Computed values

| Crystal | Functional | Ti–I distance in the transition state, breaking bond [Å] | Modulus of the imaginary harmonic frequency of the transition structure on a rigid slab [cm^-1] | net atomic Bader charges summed over the adsorbate in the transition state [e] | Zero-point energy contribution to the forward activation barrier [eV] |
|---|---|---|---|---|---|
| TiI2(a) → TiI(a) + I(a) on Ti5Si3(0001)-Si/Ti | rev-vdW-DF2 | 2.92 | 15 | -0.02 | 0.00 |